First-principles data

Pd-Ag-Sn compound Pd₂AgSn₄ in #166, Ga on the Sn site (10-fold site), 1 in 16
functional: r2SCAN
a-axis length: 4.361 Å
c-axis lattice parameter: 27.75 Å
average nearest-neighbor distance at the 10-coordinate dopant site: 2.973 Å
per-atom volume change ΔV/V0: -1.425 %